First-principles data

Within DFT (r2SCAN), monoclinic Sc4Mn2Fe2Si3Ge (Pm, no. 6) (4:4 superlattice) is found to have a mean nearest-neighbour (NN) distance of manganese for a coordination number of 4 of 2.524 Å and a mean nearest-neighbour (NN) distance of iron for a coordination number of 4 of 2.514 Å.